First-principles data

1. a-In-Ga-O (cation ratio In:Ga = 1:2), O atom (bonded to 1 In and 2 Ga; 2.99 Å from the defect) at an O vacancy holding one H (charge +1; as H on metal; the missing O was bonded to 1 In and 2 Ga; nearest metals Ga at 1.7 Å, In at 2.0 Å, Ga at 2.6 Å, Ga at 3.3 Å and In at 3.4 Å): r2SCAN meta-GGA (remark: such values missed their lab check; a learned potential made the glass) ¹⁷O QCC (C_Q) 5.55 MHz, quadrupolar asymmetry parameter ηQ 0.35
2. the aqueous cleavage of the In-O bond of InCl2(H2O)-OIn(OH)2(H2O) (a cluster model of In2O3) by H2O2 (keeping its O-O bond), 3 further explicit waters, etchant at 1 mol/L, a path on which the metal first binds the new group: PBE0-D3(BJ)/SMD//B3LYP-D4 (remark: this method missed its lab check; in ωB97M-V/SMD it lies below a neighboring minimum, so is no barrier from that side; includes the metal's uptake of water; the metal may hold too few waters; forms with a further bridge, which can be much lower, were left out) free energy of the hydrogen-transfer transition state TS2 with respect to the isolated reactants at 25 °C -32.7 kJ/mol
3. amorphous InGaZnO_x (In/Ga/Zn molar ratio 1/2/1), O atom (bonded to 2 In and 2 Ga; 3.50 Å from the defect) at an O vacancy holding two H (charge 0; as two H on metals; the missing O was bonded to 2 In, 1 Ga and 1 Zn; nearest metals Zn at 2.1 Å, In at 2.2 Å, Ga at 2.3 Å, In at 2.4 Å and In at 3.3 Å): r2SCAN meta-GGA (remark: not checked against measurements; a learned potential made the glass; with the core hole its sign may differ) O 1s XPS binding energy shift (initial-state approximation) referenced to the mean of all O sites in the defect-free film 0.17 eV, initial-state contribution to the O 1s binding energy shift, referenced to the same atom with no defect present 0.05 eV
4. the reaction Zr(CH3)2(Cp)* → Zr(CH3)2* + (Cp)* on Al-terminated D023-ZrAl3(110): harmonic transition-state theory on optB88-vdW//rev-vdW-DF2 (remark: the same calculation in rev-vdW-DF2 missed its lab check on barriers; a much lower path may exist; DFT didn't follow the whole path) log10 of the rate constant of the forward reaction in s⁻¹ at 200 °C -6.2, log10 of the rate constant of the forward reaction in s⁻¹ at 300 °C -2.7, log10 of the rate constant of the forward reaction in s⁻¹ at 400 °C -0.2, log10 kb (s⁻¹ per site, unit coverages) at 300 °C 2.2
5. interstitial H in the near-interface region of the Si3N4/GaN(1-100) system, 2.2 Å into the GaN from interface 2, bonded to 1 N at charge +1, bonded to 3 Ga at charge -1: HSE06 hybrid DFT (remark: one site in one model; a metastable level; its rebonding leaves an atom further out short of a bond; the defect moves or rebonds away from this site; the H stays a proton, with its electrons on the stack's own atoms; this method missed its lab check; includes rebonding) vertical CTL from q = -1 to q = 0 with respect to the GaN VBM 1.04 eV, lattice relaxation energy following the vertical -1 → 0 transition 1.73 eV, mass-weighted atomic displacement on charge capture or emission, ΔQ (0/-1) 6.6 amu^½ Å
6. bare monoclinic HfO2(-111), band of the Si-N stretch of N bonded to two C, Hf and Si (mixed with the symmetric Si-C stretch of CH3 bonded to Si; symmetric N-C stretch of CH3 bonded to N; one mode per cell) at the reacting site after the step SiMe2(NMe2)2 → SiMe2(NMe2)* + NMe2*, 1.3 nm² cell: DFT (PBEsol) (remark: not checked against measurements; the product may have lower forms) IR band intensity per simulation cell (electric field along the surface normal) 1.5 km/mol
7. amorphous In-Ga-Zn oxide (In:Ga:Zn = 2:3:1), O atom (neighbours Ga at 1.85 Å (which has 4 O), Ga at 1.86 Å (4 O), In at 2.13 Å (5 O); 3.92 Å from the defect) at an O vacancy (charge 0; the missing O was bonded to 1 In and 3 Ga; nearest metals In at 1.8 Å, Ga at 2.0 Å, Ga at 2.3 Å, Ga at 2.3 Å and Zn at 3.5 Å), 1 eV broadening, energy scale calibrated to ZnO's measured peak: r2SCAN with a full core hole (remark: not checked against measurements; a learned potential made the glass) O K-edge XANES peak height (absolute cross section, peak 1 of 2) 1.05 Mb, σ_peak (O K-edge, 2nd of 2 peaks) 1.20 Mb
8. cubic platinum dialuminide (No. 225), Ge dopant on a Pt site (Ge_{Pt}): RPBE on r2SCAN geometries (remark: not checked against measurements) dissolution energy of Ge with elemental bulk Ge and Pt as reference states 2.01 eV
9. bare (111)-oriented aluminum surface, C atom (in C4F4; bonded to C, and to 3 Al of the surface) of reacted hexafluorobutadiene (split into 2 × F (on Al) and C4F4 (on Al)), coverage 0.91 per nm²: PBEsol ΔSCF on r2SCAN+rVV10 geometries (remark: its lab check passed, but had no case like this; other products may be lower) C 1s binding energy (referenced to the Fermi level, calibrated to one measured line) 282.70 eV
10. bare hexagonal La2O3(0001), ligand transfer O* + SF4 → O-SF3* + F*, which hands F to a top La atom (originally bonded to 6 O), 1.20 nm² cell: HSE06-D3(BJ)//r2SCAN+rVV10 (remark: not checked against measurements) E_ads before reaction (negative = bound) -1.45 eV, product energy with respect to the separated reactants -1.89 eV, ΔE_rxn (separated reactants → product, most favourable site found) -3.02 eV
11. amorphous In-Ga-Zn oxide (In:Ga:Zn = 1:3:2), nearest metal to an H on metal at an O vacancy holding two H (charge +2): r2SCAN ΔSCF (remark: not checked against measurements; a learned potential made the glass; some sites include a lasting rearrangement of the glass) 1σ scatter in ΔEB(Ga 2p) over 7 sites where the atom is Ga 0.41 eV
12. amorphous SiCN:H with a hydrogen content of 21 at.% (simulation cell Si46N32C26H28), one HCl molecule, at one cell's bottleneck, in a ring of 10 Si, 6 C and 4 N atoms, centred 1.77 Å from the nearest atom of the undisturbed glass, closest contact H to H 1.42 Å: rev-vdW-DF2 on r2SCAN+rVV10 geometries (remark: not checked against measurements; the glass is a bond-switching model; for the intact gas, which may also react with the glass; counted from a lower form of the glass) diffusion activation energy ED (maximum along the most favourable pathway through the glass, measured from the most stable site) 1.55 eV
13. a-In-Zn-O (cation ratio In:Zn = 2:1), O atom (bonded to 3 In; 2.53 Å from the defect) at an O vacancy (charge 0; the missing O was bonded to 4 In; nearest metals In at 2.0 Å, In at 2.0 Å, In at 2.5 Å, In at 2.6 Å and In at 3.3 Å): LAK on r2SCAN geometries (remark: such values missed their lab check; a learned potential made the glass; it may ionize in a larger cell; includes a lasting rearrangement of the glass) ¹⁷O QCC (C_Q) 4.35 MHz
14. 4-layer GaSe stack in AbbA BccB CaaC AccA stacking order, sites lettered from the bottom, anions in capitals: r2SCAN+rVV10 interplanar spacing across the van der Waals gap between layers 1 and 2 from the bottom 3.309 Å, interplanar spacing across the van der Waals gap between layers 2 and 3 from the bottom 3.302 Å, interplanar spacing across the van der Waals gap between layers 3 and 4 from the bottom 3.333 Å
15. surface reaction NH* + O* → OH* + N* on the Al/Ru-terminated RuAl(110) surface: rev-vdW-DF2 stretched N-H bond length in the TS geometry (bond breaking) 1.36 Å, H-O bond length in the transition state (forming bond) 1.26 Å, magnitude of the TS imaginary frequency with the slab atoms held fixed 1651 1/cm, net QTAIM charge on the adsorbate in the transition state -2.15 e, ZPVE correction to the forward barrier height -0.15 eV
16. the aqueous oxidation of the Si-H bond of Si(SiH3)3-H (a cluster model of silicon) by HO2⁻, no further explicit waters, etchant at 1 mol/L, multistep oxidation: ωB97M-V/SMD//B3LYP-D4 (remark: this method missed its lab check; no saddle was found, so a constrained structure stands in for it; with so few waters the separated reactants lie too high, so the etchant seems too reactive) ΔE_elec of TS1 (Si-O formation) vs. separated reactants -21.3 kJ/mol
17. gas-phase dissociative ionization e⁻ + Ru(NMe2)3 → Ru(NMe2)2 + NMe2⁺ (rearranged) + 2 e⁻: r2SCAN-D4//ωB97X-D3(BJ) (remark: not checked against measurements) thermochemical threshold at 0 K 8.95 eV
18. clean (110) surface of InAs, reaction PH3(g) → PH2* + H* (dissociative adsorption; PH2 goes to the In atom and H to the As atom) at two bonded surface atoms (bare In and bare As), 1.57 nm² cell: r2SCAN+rVV10 Bader charge on the reacting As atom in the transition state -0.67 e, Bader charge on the reacting In atom in the transition state 0.82 e, Bader charge on the reacting P atom in the transition state 0.79 e, Bader charge on the reacting H atom in the transition state 0.01 e
19. a 4-atom Fe cluster on Ti(0001), lowest form found, unreacted with the surface: RPBE (remark: the same calculation in r2SCAN+rVV10 missed its lab check; rests on an intact structure that is metastable against reacting with the surface; the slab's magnetism may be an artefact; its magnetic state differs between methods) energy to remove one atom from the cluster as an isolated adatom 0.22 eV
20. initially bare α-MoO3(010), after replacing 5.4 O per nm² by S, 1.29 nm² cell: r2SCAN+rVV10 (remark: the slab may be too thin) highest occupied energy level in the top half of the slab with respect to vacuum -7.46 eV, lowest empty level of the top half of the slab, measured from vacuum -5.48 eV
21. wurtzite ZnO (P63mc), Ag on Zn's site next to Mg on Zn's site, charge 0, spin 1/2, about C1 symmetry, nucleus: O with 3 Zn at 1.94 Å and 1 Ag at 2.29 Å, 2.29 Å from the atom with the most spin: r2SCAN on HSE06 geometries (remark: in a test radical the isotropic part was over 25% off the all-electron value) ¹⁷O isotropic hyperfine coupling constant -15.4 MHz, A_dip(¹⁷O) (A∥ = A_iso + 2A_dip) -12.7 MHz
22. reaction Rh(MeCp)(chd)* → Rh(chd)* + (MeCp)* on Rh(211) precovered with 1.7 (MeCp) per nm², 1.78 nm² cell, chd: 1,3-cyclohexadiene: harmonic transition-state theory on r2SCAN+rVV10//rev-vdW-DF2 (remark: the same calculation in rev-vdW-DF2 missed its lab check on clean surfaces' barriers; the layer has a lower arrangement that the search missed; the barrier may be far too high, as the top wasn't joined to the reactant; no saddle, as the path falls straight to the products; the slab's lower magnetic state isn't used; may be too fast, as any rise to the separated fragments isn't counted) log10 of the unblocked reaction probability per gas-surface encounter at 300 °C (no blocking by the layer) 0.0
23. Cu(cod) adsorbed on Al/Cu-terminated η2-CuAl(001) (axes b < c < a), cod: 1,5-cyclooctadiene: r2SCAN+rVV10//rev-vdW-DF2 (remark: the same calculation in rev-vdW-DF2 missed its lab check) ΔEf (vs. Cu(s), CH4(g), H2(g)) 8.08 eV
24. first intermediate in the aqueous cleavage of the Si-N bond of Si(NH2)F2-N(SiH3)2 (a cluster model of silicon nitride) by OH⁻ with N(CH3)4⁺, 3 further explicit waters, etchant at 1 mol/L, its parts already together, associative path; at this point: adduct: B3LYP-D4/C-PCM Si–N distance to the leaving group 1.762 Å, length of the new Si-O bond 1.692 Å, new bond–leaving group bond angle 117 °
25. hexagonal silicon carbide (No. 186), Mg_Si at the Si core of the basal-plane 30° Shockley partial dislocation, 4H polytype, Burgers vector 1/3⟨1-100⟩, line along ⟨11-20⟩, glide plane (0001), core structure: glide set, with its core atoms paired along the line, one defect per 12.3 Å of line: HSE06 on r2SCAN geometries (remark: not checked against measurements) lowest-formation-energy charge state in the dislocation core, EF at midgap 0.00 e, most stable charge state in the bulk with the Fermi level at mid-gap -2 e, charge transition level ε(0/-2) at the dislocation core, relative to the bulk VBM 1.97 eV, Fermi level above the bulk VBM at which the defect in the bulk changes between charge states +1 and 0 0.32 eV, Fermi level above the bulk VBM at which the defect in the bulk changes between charge states 0 and -1 0.68 eV, Fermi level above the bulk VBM at which the defect in the bulk changes between charge states -1 and -2 1.15 eV
26. tetragonal strontium titanate, Pt dopant on a Ti site (Pt_{Ti}), net spin 1 μB at charge +1 and 0 μB at charge 0: r2SCAN + one-dimensional multiphonon theory with HSE06 coupling (remark: depends on the cell's size; may include a distortion of the host itself; other routes probably dominate; such values missed their lab check badly, and real capture can be far faster) electron trapping cross-section at 300 K, direct multiphonon mechanism, trap charge +1 before capture 1.4e-21 cm²
27. HfSiO4 (I41/amd), Si on Hf's site next to Si on Hf's site, charge +1, spin 1/2, about C1 symmetry, nucleus: Hf with 8 O at 2.11 to 2.28 Å, 4.55 Å from the atom with the most spin: DD-PBE0 on HSE06 geometries Voronoi spin population of the atom 0.000 electrons
28. diffusion of magnesium in bulk molybdenum: DFT (PBEsol) (remark: the same calculation in r2SCAN missed its lab check) E(substitutional Mg) − E(most stable Mg state there) 0.00 eV, relative stability of the Mg_Mo–V_Mo pair (energy above the most stable Mg state there) 2.84 eV
29. intermediate complex in the ligand exchange Pt(CH2CHCH2)2 + GeH4 → PtH(CH2CHCH2) + GeH3CH2CHCH2 in the gas phase, singlet, whose only reacting bonds are the old Pt-C and the new Pt-H: ωB97X-D3(BJ) S − S(separated reactants) at 298 K and 1 bar -130.1 J/(mol K), bond length d_Pt–Ge of the additional bond between the two reacting species 2.41 Å, MBO of the extra Pt–Ge bond between the two reactants 0.82, Hirshfeld fragment charge (first reactant) 0.19 e
30. cuprite cuprous oxide, H at an interstitial site (H_{i}), net spin 0 μB at charge +1 and 1 μB at charge 0, in a metastable form at charge +1: HSE06 + one-dimensional multiphonon theory (remark: other routes probably dominate; depends on where the coupling is taken; such values missed their lab check badly, and real capture can be far faster) direct multiphonon hole capture cross-section at 300 K, charge state 0 1.4e-18 cm², direct multiphonon hole capture cross-section at 150 K, charge state 0 8.4e-19 cm², direct multiphonon hole capture cross-section at 450 K, charge state 0 2.2e-18 cm², direct multiphonon hole capture coefficient at 300 K for the defect in charge state 0 1.2e-11 cm³/s, activation energy of the hole capture cross section near 300 K for charge state 0 0.03 eV
31. reaction Pt(CH3)2(cod)(g) + 6 H2(g) → Pt(s) + 5/2 C2H4(g) + 5 CH4(g), cod: 1,5-cyclooctadiene: RPBE//rev-vdW-DF2 (remark: this method missed its lab check, putting depositions too far uphill) ZPE-uncorrected reaction energy (electronic energies only) -5.19 eV, Gibbs free energy change at 200 °C for gaseous reactants and products each at 1 bar -5.62 eV, Gibbs free energy change at 300 °C for gaseous reactants and products each at 1 bar -5.84 eV, Gibbs free energy change at 400 °C for gaseous reactants and products each at 1 bar -6.05 eV
32. rutile SnO2 (P42/mnm), Al on Sn's site next to Zn on Sn's site, charge -2, spin 1/2, about Cs symmetry, nucleus: Zn with 5 O at 2.04 to 2.10 Å, part of the defect, 2.35 Å from the atom with the most spin: DD-PBE0 on HSE06 geometries ⁶⁷Zn quadrupolar coupling constant CQ 12.3 MHz, Voronoi spin population of the atom -0.003 electrons